DFT results

HfO2 (amorphous, 6.7 surface F per nm²), MoOCl4 adsorbed, A = 1.19 nm², P = 10 Pa / transition-state theory on optB88-vdW//r2SCAN+rVV10 (remark: not checked against measurements; one patch of a glass that a learned potential made; the slab has a lower form) / log10(θ) at adsorption-desorption equilibrium for the intact molecule, 250 °C, reactions ignored: -0.2